Computed values

When a free-standing 0.97 nm diameter [100] nanowire of Mo3Al (Pm-3n) (24 atoms per repeat, as Al6Mo18, 300 K, current along the wire) is calculated with PBEsol on rescaled r²SCAN geometries (remark: not checked against measurements; functionals differ widely on its moments), the ballistic conductance at -0.2 eV relative to the Fermi level is 5.58 G₀, the ballistic conductance at -0.1 eV relative to the Fermi level is 5.47 G₀, the ballistic conductance at +0.1 eV relative to the Fermi level is 5.83 G₀ and the ballistic conductance at +0.2 eV relative to the Fermi level is 7.38 G₀.
We ran r²SCAN+rVV10 on tetragonal (P42/nmc) Hf0.5Zr0.5O2 with Al on 12.5% of the cation sites and compensating vacancies on 3.12% of the O sites (clamped to the polar phase's (001) plane at 0% biaxial strain, in its own lowest orientation, one quasi-random Hf14Zr14Al4O62 cell) (remark: this method missed its lab check; a more distorted form of the stress-free polar phase is lower; the tetragonal cell is distorted, and is tetragonal only on average) and found that its energy difference from the polar Pca2_1 film, E − E_film(Pca2_1) is -50.7 meV per formula unit.
We ran ωB97M-V//ωB97X-D3(BJ) on gaseous NiH(iPr-amd)⁺ (quartet, cation of: (N,N'-diisopropylacetamidinato)hydridonickel) (remark: the doublet is spin-contaminated, so the true gap may differ much; a ground state's spin is unsure) and found that its electronic energy of the S = 1/2 state relative to the S = 3/2 state is 0.14 eV.
When one Ir atom filling a single Ni vacancy 0.7 Å beneath the Si-terminated (111) facet of NiSi2 is calculated with rev-vdW-DF2, the height h of Ir above the top atoms of the bare surface is -0.67 Å, the Ir displacement from the ideal lattice site is 0.05 Å, the nearest-neighbor Ir–Si distance is 2.40 Å, the Bader charge of the iridium atom is -2.04 e and the maximum atomic displacement d_max in the host is 0.09 Å.